DFT results

| Formula | Space group | Theory | Mean Bader charge on carbon atoms [e] | Mean Bader charge on hydrogen atoms [e] | Mean Bader charge on oxygen atoms [e] | Mean Bader charge on nitrogen atoms [e] |
|---|---|---|---|---|---|---|
| C13H14N2O2 | P-1 | r²SCAN+rVV10 | 0.23 | 0.07 | -1.20 | -0.80 |